Computed values

## low-density a-InGaZnO$_{4}$ (5.24 g/cm³) with interstitial O, charge state -1, O–Ga bond lengths 1.84, 1.87 and 1.93 Å
DFT (r2SCAN) results
remark: a learned potential made the glass; a lower form of another sort isn't counted
Bader effective charge of that O: -1.24 e